{"compound": "MgTe", "space_group": "R3m", "system": "+0.5% biaxial strain in the (0001) plane", "method": "r2SCAN", "remark": "without LO-TO splitting", "highest zone-center phonon [cm⁻¹]": 272}
{"compound": "MgCd2Be2Te5", "space_group": "I-4m2", "system": "+3.38% shear strain between [001] and [110]", "method": "r2SCAN", "remark": "without LO-TO splitting", "highest zone-center phonon [cm⁻¹]": 458}
{"compound": "Rb2PdO2", "space_group": "Immm, no. 71", "method": "PET-OMAD-S (machine-learned potential)", "shear modulus (Hill average) [GPa]": 25.26, "Young's modulus (Hill average) [GPa]": 65.97, "Poisson's ratio (Hill average)": 0.306, "longitudinal speed of sound in a polycrystal [km/s]": 3.931, "transverse speed of sound in a polycrystal [km/s]": 2.078, "elastic Debye temperature [K]": 266.0}
{"compound": "HfSSe", "space_group": "Pnma, no. 62", "method": "LDA", "volume [Å³ per atom]": 20.1}